Calculated properties

r²SCAN predicts that Cd3ZnSTe3 [No. 156] has an average volume per atom of 31.0 Å³ per atom. PET-MAD-S 1.6+D3(BJ) (machine-learned potential) gives BaSrSn [No. 216] a VRH shear modulus G of 12.98 GPa, a Hill-averaged Young's modulus of 32.51 GPa, an elastic tensor component C11 of 48.13 GPa, an elastic tensor component C12 of 8.76 GPa, an elastic tensor component C44 of 9.76 GPa and a ν_VRH of 0.252. r²SCAN predicts that K2Na2TiTe4 [No. 21] has a formation energy of -1.07 eV per atom. r2SCAN+rVV10+SOC gives Ga4PAs2Sb [No. 82] (-3% strain along [110], no Poisson relaxation) a computed band gap Eg of 0.66 eV. DD-r2SCANH predicts that BaCa2PAs [P4mm] (on the lattice of BaCa2PSb) has a computed lowest direct bandgap of 2.708 eV. r²SCAN gives Be2CdHgTe4 [No. 82] a direction-averaged hole mass mh (harmonic mean) of 0.325 m₀. r²SCAN predicts that SrPbHf2O6 [No. 44] has a direction-averaged hole mass mh (harmonic mean) of 1.853 m₀. PET-OMat-S (machine-learned potential) gives Al4BAs3P2 [No. 160] an elastic tensor component C44 of 41.71 GPa, a ν_VRH of 0.254, a Vickers hardness (empirical model) of 7.037 GPa, a longitudinal sound velocity vl (polycrystalline) of 6.573 km/s, a transverse wave speed cT in a polycrystalline solid of 3.776 km/s and a Debye temperature ΘD from the average sound velocity of 455.5 K. HSE06 gives AlCd [P-6m2] (1 + 1 superlattice) (remark: doubtful: differences from other cells or methods may come from unequal k-meshes, smearings or other settings) a density of states N(E) averaged over approximately EF ± 0.4 eV of 0.393 states/eV per atom. GFN1-xTB (tight binding) gives In2AlP2As [No. 119] (biaxial ε∥ = -1.6%, (001) plane) a strain-induced change in total energy of 2.872 meV atom⁻¹ and an avg. in-plane stress (+ = tension) of -1.178 GPa. PBEsol+D3(BJ) gives Ba2SrLu4O9 [No. 146] an average volume per atom of 15.3 Å³ per atom. r2SCAN+rVV10 gives Y2Pt6B [Fm-3m] an average volume per atom of 16.2 Å³ per atom. PBEsol gives In3Li [No. 221] a formation energy of -0.17 eV per atom. LDA+SOC predicts that 3R-NbS2 [No. 160] has a density of states N(E) averaged over approximately EF ± 0.2 eV of 0.939 states/eV per atom and a Fermi-surface average of vF of 2.279 10⁵ m/s. r²SCAN gives MgLaPd2Al [No. 119] a minimum optical phonon frequency ω_min at the Γ point (imaginary modes negative) of 83.13 cm^-1. BEEF-vdW gives YLuH4S4Cl2 [No. 6] a formation energy of -1.17 eV per atom.